DFT results

With LDA, we obtain for the neutral C self-interstitial (C_i) in Y5CN4 (space group #166) (30 atoms per supercell, pure elements as reference) (remark: doubtful: it includes the strain energy of another functional's geometry) a defect formation energy of -1.79 eV. Calculations on Sc2GaSn3(001) (space group #141) (t_film = 15.1 Å) with TM (remark: doubtful: it includes the strain energy of another functional's geometry) yield a surface energy γ of 1.16 J m-2.